DFT results

## orthorhombic ScMg11B4N12 (No. 65), middle one of the dopant pairs
DFT (PBEsol) results
remark: doubtful
binding energy E_b of the defect pair (negative for attraction): 0.335 eV

## CdZn5S6 (Cm), neutral Zn-on-Cd antisite, 48-atom cell
hybrid DFT (HSE06) results
average nearest-neighbor outward relaxation at the defect site: -0.150 angstrom
greatest distance moved by any host atom: 0.166 angstrom